Simulation summary

r²SCAN+rVV10 with HSE06 band edges predicts that N_Se in ordered Mg0.5Cd0.5Se (space group P3m1) (Wyckoff site 1b, x = 1/3, y = 2/3, z = 0.11) has a no. of unpaired electrons for defect charge +3 of 0.00, a no. of unpaired electrons for defect charge +2 of 1, a no. of unpaired electrons for defect charge +1 of 0.00, a no. of unpaired electrons for defect charge 0 of 1 and a no. of unpaired electrons for defect charge -1 of 0.00.
r²SCAN+rVV10 with HSE06 band edges gives Ni on Cu's site in chalcopyrite CuGaTe2 (space group I-42d) a no. of unpaired electrons for defect charge +1 of 2, a no. of unpaired electrons for defect charge 0 of 1 and a no. of unpaired electrons for defect charge -1 of 0.00.
r²SCAN with HSE06 band edges gives O_i in CaGe4O9 (space group C2) a no. of unpaired electrons for defect charge +2 of 0.00, a no. of unpaired electrons for defect charge +1 of 1, a no. of unpaired electrons for defect charge 0 of 0.00 and a no. of unpaired electrons for defect charge -2 of 0.00.
r²SCAN with HSE06 band edges predicts that P_Si in thortveitite (O7Sc2Si2) has a no. of unpaired electrons for defect charge +1 of 0.00, a no. of unpaired electrons for defect charge 0 of 1 and a no. of unpaired electrons for defect charge -1 of 0.00.
r²SCAN+rVV10 with HSE06 band edges predicts that V_Cs in CsHgLiS2 (space group Cmme) (remark: further charges may be stable) has a no. of unpaired electrons for defect charge 0 of 1 and a no. of unpaired electrons for defect charge -1 of 0.00.
r²SCAN with HSE06 band edges gives Si_N in Hf2N2O (space group P1) (site at 0.74 0.49 0.95, multiplicity 1, Wyckoff letter a) (remark: further charges may be stable) a no. of unpaired electrons for defect charge +3 of 0.00, a no. of unpaired electrons for defect charge +1 of 0.00, a no. of unpaired electrons for defect charge 0 of 1 and a no. of unpaired electrons for defect charge -1 of 0.00.
r²SCAN with HSE06 band edges predicts that Co_La in hexagonal La2O3 has a no. of unpaired electrons for defect charge -2 of 2, a no. of unpaired electrons for defect charge -3 of 1 and a no. of unpaired electrons for defect charge -4 of 0.00.
r²SCAN with HSE06 band edges predicts that B vacancy in Ba2MgB6O12 (space group R-3) has a no. of unpaired electrons for defect charge +1 of 0.00, a no. of unpaired electrons for defect charge 0 of 1, a no. of unpaired electrons for defect charge -1 of 0.00, a no. of unpaired electrons for defect charge -2 of 1 and a no. of unpaired electrons for defect charge -3 of 0.00.
r²SCAN+rVV10 with HSE06 band edges gives P vacancy in monoclinic GeP (space group C2/m) (site 4i at 0.34 0 0.95) (remark: further charges may be stable) a no. of unpaired electrons for defect charge 0 of 1, a no. of unpaired electrons for defect charge -1 of 0.00 and a no. of unpaired electrons for defect charge -2 of 1.
r²SCAN with HSE06 band edges predicts that Li on Be's site in zinc-blende BeSe (space group F-43m) (remark: further charges may be stable) has a no. of unpaired electrons for defect charge 0 of 1 and a no. of unpaired electrons for defect charge -1 of 0.00.
r²SCAN+rVV10 with HSE06 band edges predicts that Mg vacancy in MgZnTe2 (space group P-4m2) (remark: further charges may be stable) has a no. of unpaired electrons for defect charge 0 of 0.00, a no. of unpaired electrons for defect charge -1 of 1 and a no. of unpaired electrons for defect charge -2 of 0.00.
r²SCAN+rVV10 with HSE06 band edges gives Sb_Al in ordered Ga0.5Al0.5Sb (space group P-4m2) a no. of unpaired electrons for defect charge +2 of 0.00, a no. of unpaired electrons for defect charge +1 of 1 and a no. of unpaired electrons for defect charge 0 of 0.00.